Simulation summary

According to LAK on r2SCAN geometries, N-site-doped InN (P63mc, [O]/([O]+[N]) = 6.25%, N_O = 2.0×10²¹ cm⁻³) (without spin-orbit coupling, periodic arrangement of neutral dopant atoms, undoped bulk r2SCAN cell dimensions) (remark: not checked against measurements) has a Fermi level position above the CBM (pristine host, same electron density, compensating jellium) of 2.031 eV. At the DFT-r2SCAN level, Ga_Cd-doped wurtzite CdSe (P63mc, 2.78% of Cd sites, 4.9×10²⁰ cm⁻³) (ordered doping with neutral centers, lattice parameters constrained to undoped r2SCAN+rVV10 values, excluding spin-orbit coupling) (remark: not checked against measurements) shows a Fermi level position above the CBM (pristine host, same electron density, compensating jellium) of 1.100 eV. At the LAK on r2SCAN geometries level, bulk AlP (F-43m) in which 1.56% of the phosphorus sites are occupied by tellurium (impurity density 3.8×10²⁰ cm⁻³) (without spin-orbit coupling, periodic arrangement of neutral dopant atoms, undoped bulk r2SCAN cell dimensions) (remark: not checked against measurements) shows a Fermi level position above the CBM (pristine host, same electron density, compensating jellium) of 0.214 eV. At the LAK on r2SCAN geometries level, bulk AlAs (F-43m) in which 1.56% of the arsenic sites are occupied by tellurium (impurity density 3.4×10²⁰ cm⁻³) (without spin-orbit coupling, periodic arrangement of neutral dopant atoms, undoped bulk r2SCAN cell dimensions) (remark: not checked against measurements) shows a rigid-band EF − E_CBM of the pure host at equal electron concentration of 0.198 eV and a N(EF) of the undoped host with rigid bands filled to the same electron concentration of 2.8e+21 per eV per cm³.